| formula | space group | system | functional | remark | surface energy [J/m²] | measured |
|---|---|---|---|---|---|---|
| wurtzite cadmium(II) telluride(11-20) surface | - | 11.7 Å thick film | PBEsol | doubtful: it includes the strain energy of another functional's geometry | 0.2 | - |
| manganese nickel oxide (MnNiO2) | P4/mmm, #123 | (110) face, 6.5 Å thick film | PBE | not the ground state; doubtful | 0.4 | - |
| ordered GaAs0.8Sb0.2(11-20) surface | R3m, #160 | 4.1 Å thick film | r2SCAN | doubtful: it includes the strain energy of another functional's geometry | 0.5 | - |
| hafnium niobium oxide (HfNbO4) | Pmmn, #59 | (100) face, 3.6 Å thick film | PW91 | doubtful: it includes the strain energy of another functional's geometry | 0.7 | - |
| Pd (palladium) | Fm-3m, #225 | (110) face, 9.8 Å thick film | EAM (force field) | - | 1.5 | Pd (fcc, Fm-3m): mean surface energy 2.1 J/m² |
| Be2Cd3S4Te(100) surface | I-4m2, #119 | 7.7 Å thick film | PET-OMAD-S (machine-learned potential) | - | 0.3 | - |
| RbGeCl3 (rubidium germanium trichloride) | P21/m, #11 | (100) face, 21.9 Å thick film | PBE | doubtful: it includes the strain energy of another functional's geometry | 0.1 | - |
| In3P2As(100) surface | Imm2, #44 | 8.4 Å thick film | CHGNet 0.3.0 (machine-learned potential) | - | 0.2 | - |
| Y2C electride | R-3m | (11-20) surface, 9.0 Å film | PBE | - | 1.3 | - |
| niobium vanadium oxide (NbVO5) | Cm, #8 | (010) face, 7.4 Å thick film | PBEsol | - | 0.5 | - |
| intermetallic NiCuAl(110) surface | Imm2, #44 | 10.5 Å thick film | PBE | - | 1.4 | - |
| theta-Al2Cu | I4/mcm | (100) surface, 12.0 Å film | r2SCAN | - | 1.5 | - |
| In3PAsSb(010) surface | Cm, #8 | 6.6 Å thick film | WC | doubtful: it includes the strain energy of another functional's geometry | 0.6 | - |
| Hg2ZnS2Se(11-20) surface | P3m1, #156 | 8.3 Å thick film | PBEsol+D3(BJ) | doubtful: it includes the strain energy of another functional's geometry | 0.4 | - |
| ordered Ga0.2Al0.8As(100) surface | Imm2, #44 | 4.0 Å thick film | r2SCAN | doubtful: it includes the strain energy of another functional's geometry | 0.7 | - |
| Ag3O4 (trisilver tetroxide) | P21/c, #14 | (010) face, 9.2 Å thick film | PBEsol | - | 1.1 | - |
| platinum nickel silicide (PtNiSi2) | Pmc21, #26 | (010) face, 11.5 Å thick film | LDA | - | 2.5 | - |
| SnP3 (tin triphosphide) | R-3m, #166 | (10-11) face, 10.9 Å thick film | r2SCAN | doubtful: it includes the strain energy of another functional's geometry | 0.4 | - |
| hafnium molybdenum phosphide (HfMoP) | P-62m, #189 | (10-10) face, 18.0 Å thick film | PBE | - | 2.2 | - |
| platinum palladium silicide (PtPdSi) | P-62m, #189 | (10-10) face, 22.2 Å thick film | PET-OMAD-S (machine-learned potential) | - | 1.8 | - |
| hexagonal trisodium bismuthide(0001) surface | P63/mmc, #194 | 4.8 Å thick film | PET-OMAD-S (machine-learned potential) | - | 0.3 | - |
| orthorhombic rhodium monogermanide(001) surface | - | 13.0 Å thick film | PBE | - | 1.5 | - |
| hafnium tungsten nitride (HfWN2) | P-6m2, #187 | (11-20) face, 4.4 Å thick film | PET-OMat-S (machine-learned potential) | - | 2.0 | - |
| InGaNSb(11-20) surface | R3m, #160 | 7.7 Å thick film | vdW-DF-C09 | doubtful: it includes the strain energy of another functional's geometry | 0.5 | - |